{"compound": "α-Al2O3", "system": "Mn_Al center, q = 0, S = 2, approximate C1 symmetry", "method": "r2SCAN on HSE06 geometries", "total spin-up minus spin-down population of the Al atoms [electrons]": 0.03, "total spin-up minus spin-down population of the Mn atoms [electrons]": 3.68, "total spin-up minus spin-down population of the O atoms [electrons]": 0.29}
{"compound": "monoclinic HfO2", "space_group": "P2_1/c, monoclinic", "system": "Al_Hf–Cu_i, -1 charge state, S = 1/2, symmetry close to C1", "method": "r2SCAN on HSE06 geometries", "remark": "this charge is never the stable one", "total spin-up minus spin-down population of the Al atoms [electrons]": 0.00, "total spin-up minus spin-down population of the Cu atoms [electrons]": 0.26, "total spin-up minus spin-down population of the Hf atoms [electrons]": 0.37, "total spin-up minus spin-down population of the O atoms [electrons]": 0.37}
{"compound": "AlN", "system": "Ga_Al–V_Al, q = 0, S = 3/2, approximate Cs symmetry", "method": "PBEsol on HSE06 geometries", "total spin-up minus spin-down population of the Al atoms [electrons]": 0.06, "total spin-up minus spin-down population of the Ga atoms [electrons]": 0.00, "total spin-up minus spin-down population of the N atoms [electrons]": 2.94}
{"compound": "HfZrO4", "space_group": "Pc", "system": "Al on Zr's site next to F on O's site, polar orthorhombic phase, Hf and Zr in alternate (001) planes, charge +1, spin 1/2, on the O site with 2 Hf and 1 Zr at a mean 2.11 Å, about C1 symmetry", "method": "r2SCAN on HSE06 geometries", "remark": "a lower, rearranged state exists", "total spin-up minus spin-down population of the Al atoms [electrons]": -0.01, "total spin-up minus spin-down population of the F atoms [electrons]": 0.00, "total spin-up minus spin-down population of the Hf atoms [electrons]": -0.01, "total spin-up minus spin-down population of the O atoms [electrons]": 1.03, "total spin-up minus spin-down population of the Zr atoms [electrons]": 0.00}